Calculated properties

Task: estimate the HSE result for SrPu(BO3)2 (R-3).
Answer: theoretical min. direct gap 3.12 eV

Q: What does HSE give for Ca4Cl6O (P63mc, #186)?
A: The theoretical min. direct gap is 6.83 eV and the theoretical band gap in the presence of spin-orbit coupling is 6.78 eV.